Computed values

| crystal | space group | case | method | remark | result |
|---|---|---|---|---|---|
| tetragonal BaTiO3 | P4mm | interstitial As | hybrid DFT (HSE06) | the perfect host is probably unstable at 0 K; a lower state may be missing; a charge may not be stable; this method missed its lab check on levels | no-phonon line energy for electron trapping by the defect in charge state +4 2.15 eV; Franck–Condon relaxation energy on electron trapping by the +4 charge state 1.42 eV; mean phonon energy ħω for electron capture at q = +4 71 meV; HR factor S, lower limit (e⁻ capture, charge state +4) 20.1; classical barrier height E_b for radiationless electron capture at defect charge +4 0.09 eV |
| NiSi | Pnma | Cl bound to the Ni vacancy, Cl with 5 Ni and 1 Si neighbors, one Si leaving its site to form the antisite Si_Ni | DFT (r2SCAN) | not checked against measurements; the small cell strains the interstitial, raising its energy | interstitial Cl–vacancy binding energy without zero-point correction (positive = attractive) 2.08 eV; interstitial Cl–vacancy binding energy including zero-point energy (positive = attractive) 2.07 eV |